gallium antimonide, +2% uniaxial strain parallel to [111]
functional: MACE-MPA-0 (machine-learned potential)
min. optical phonon freq. at Γ (imag. as negative): 194.1 cm⁻¹

AgF2, sheet
functional: DFT-r2SCAN
electron work function: 7.16 eV

MgSnGe₂N₄ (Cm), under 20 GPa pressure
functional: PET-MAD-S 1.6 (machine-learned potential)
cell volume per atom: 11.7 Å3/atom

CsFeV₂O₇ (P2/c)
functional: DFT-r2SCAN
magnetic moment per atom: 0.00 μ_B/atom

monoclinic GaAlO₃, +1.2% (010) biaxial strain
functional: DFT-PBE
cell parameter a: 12.42 Å
b lattice parameter: 3.005 Å
c lattice constant: 5.830 Å
theoretical density: 4.541 g/cm³
⟨d_NN⟩: 1.828 Å
smallest first-neighbour distance of aluminum: 1.780 Å

PbSn₂ (P2)
functional: DFT-PBEsol
remark: doubtful
electronic density of states near the Fermi level (within about 0.4 eV): 0.475 states/eV per atom

Cs₄CdPb₃Br₁₂ (Im3̄m)
functional: LAK
average electron effective mass: 0.32 m_e

Cd₂MgBr₆ (P3̄m1)
functional: DFT-PBE
cell volume per atom: 31.2 Å3/atom

CuGaBr₄, 2D form
functional: DFT-HSE06
ionization potential: 6.32 eV

tetragonal perovskite strontium hafnate, +2.25% uniaxial strain parallel to [100]
functional: DFT-PBE
strain energy per atom: 4.375 meV per atom
longitudinal stress in uniaxial tension (+) or compression (−): 4.671 GPa

AuYO₂ (P3m1)
functional: DFT-PBE
electronic density of states near the Fermi level (within about 0.2 eV): 0.268 states/eV per atom
⟨v_F⟩: 3.746 10⁵ m/s

Mg₂TeSe (P6̄m2)
functional: DFT-PBEsol
remark: doubtful
m_h* (harmonic average over directions): 0.325 m_e